{"compound": "monoclinic LaPdAuSn2", "space_group": "#11", "method": "r²SCAN", "field gradient Vzz (Au) [×10²¹ V/m²]": -12.5, "field gradient's asymmetry (Au)": 0.08, "quadrupole coupling size (Au) [MHz]": 166, "highest NQR line (Au) [MHz]": 83.0}
{"compound": "Hf4RhAu", "space_group": "P4/mmm", "method": "r²SCAN", "field gradient Vzz (Au) [×10²¹ V/m²]": -21.3, "field gradient's asymmetry (Au)": 0.00, "quadrupole coupling size (Au) [MHz]": 282, "highest NQR line (Au) [MHz]": 141}
{"compound": "hexagonal NaAuTe", "space_group": "#194", "method": "r2SCAN+rVV10", "field gradient Vzz (Au) [×10²¹ V/m²]": 32.9, "field gradient's asymmetry (Au)": 0.00}
{"compound": "orthorhombic LaIrC2", "space_group": "#38", "method": "r²SCAN", "field gradient Vzz (Ir) [×10²¹ V/m²]": 67.2, "field gradient's asymmetry (Ir)": 0.09}